An ordered alloy with Ga substituting for 1 of 16 Ge atoms in germanium in Fd3̄m, no. 227 (neutral Ge15Ga cell of symmetry F-43m, in shear on (111) along [11-2], other stresses relaxed) was studied in r2SCAN, where its relative volume change at 21% shear strain equals -0.6 %, its relative volume change at 24.5% shear strain equals -1.0 %, its relative volume change at 28% shear strain equals -1.4 %, its relative volume change at 31.5% shear strain equals -1.9 % and its relative volume change at 35% shear strain equals -2.6 %.

BZO in Pm3̄m, no. 221 (cubic perovskite structure, in tension along [111], other stresses relaxed) was studied in r2SCAN (remark: past the first instability in r2SCAN), where its volumetric strain at a tensile strain of 7.5% equals 3.5 %, its volumetric strain at a tensile strain of 10% equals 4.8 %, its volumetric strain at a tensile strain of 12.5% equals 6.0 %, its volumetric strain at a tensile strain of 15% equals 7.2 %, its volumetric strain at a tensile strain of 17.5% equals 8.5 % and its volumetric strain at a tensile strain of 20% equals 9.9 %.

An ordered alloy with Bi substituting for 1 of 8 P atoms in indium(III) phosphide in F4̄3m, no. 216 (neutral In8P7Bi cell of symmetry F-43m, in shear on (111) along [11-2], other stresses relaxed) was studied in r2SCAN, where its relative volume change at 35% shear strain equals -5.4 %, its relative volume change at 38.5% shear strain equals -6.1 % and its relative volume change at 42% shear strain equals -6.9 %.

Within r2SCAN, elemental silver in Fm3̄m, no. 225 (in shear on (001) along [110], other stresses relaxed) is found to have a relative volume change at 1.4% shear strain of 0.0 %, a relative volume change at 3.5% shear strain of 0.1 %, a relative volume change at 7% shear strain of 0.4 % and a relative volume change at 10.5% shear strain of 0.9 %.

Within r2SCAN, palladium in Fm3̄m, no. 225 (in tension along [100], other stresses relaxed) (remark: a lower, probably false magnetic state was set aside) is found to have a volumetric strain at a tensile strain of 1% of 0.1 %, a volumetric strain at a tensile strain of 2.5% of 0.4 % and a volumetric strain at a tensile strain of 5% of 0.8 %.

tantalum monocarbide in Fm3̄m, no. 225 (in shear on (110) along [1-10], other stresses relaxed) was studied in r2SCAN (remark: past the first instability in r2SCAN), where its relative volume change at 10.5% shear strain equals 1.7 %, its relative volume change at 14% shear strain equals 3.0 %, its relative volume change at 17.5% shear strain equals 4.5 %, its relative volume change at 19.8% shear strain equals 5.6 %, its relative volume change at 21% shear strain equals 6.3 % and its relative volume change at 22.8% shear strain equals 7.2 %.